crystal, space group, functional, N(E_F) including spin-orbit coupling [per eV per atom]
InBi, No. 64, r2SCAN+rVV10, 0.63
Sc6PdTe2, No. 189, r2SCAN, 1.02
Sn4BiSbTe2, No. 10, r2SCAN+rVV10, 0.53
SrPt2AlSi, No. 129, r2SCAN, 0.54
Sr2AgAu6Si, C2/m, r2SCAN, 0.39
MgZrAu4, No. 12, r2SCAN, 0.34
NaPu3S4, No. 65, r2SCAN, 0.73
MgIn3Sn3, R-3, r2SCAN, 0.48